Computed values

Interstitial B in monoclinic HfO2 (space group P21/c) (charge +1, C1 symmetry, local vibrational mode: the highest of 2) was studied in r²SCAN, where its proportion of the vibrational mode's kinetic energy localised on the boron of the defect equals 0.66, its squared amplitude of the normalised mass-weighted eigenvector on one O atom at a distance of 1.41 Å from the defect B equals 0.25 and its squared amplitude of the normalised mass-weighted eigenvector on one O atom at a distance of 1.43 Å from the defect B equals 0.08. Within r²SCAN, diffusion of the Ni vacancy in bulk fluorite NiSi2 (remark: not checked against measurements) is found to have an E$_m$ of 2.23 eV. Within B3LYP-D4/C-PCM, the second transition state in the aqueous cleavage of the Si-H bond of SiH-H on an edge of a ten-atom cage cut from silicon and capped with H, as on a (100) face (a cluster model of silicon) by F⁻ (3 further explicit waters, etchant at 1 mol/L, associative path; at this point: Si-H breaks and H transfer) is found to have a Si-H bond distance (bond to the leaving group) of 2.086 Å and a magnitude of the unstable-mode frequency of 289 1/cm. Within r2SCAN ΔSCF on r2SCAN+rVV10 geometries, a C atom (in CH3Zn; bonded to 3 H and Zn) of reacted ZnMe2 (split into CH3Zn (on Si) and CH3 (on Si)) on bare Si(100) in the p(2×2) buckled-dimer reconstruction (coverage 0.85 × 10¹⁴ cm⁻²) (remark: not checked against measurements; other products may be lower) is found to have a core-level C 1s binding-energy shift (relative to C bonded to 3 H and Zn in gaseous ZnMe2) of -1.03 eV, an initial-state part of the C 1s shift (relative to C bonded to 3 H and Zn in gaseous ZnMe2) of 0.60 eV and a final-state (screening) part of the C 1s shift (relative to C bonded to 3 H and Zn in gaseous ZnMe2) of -1.63 eV.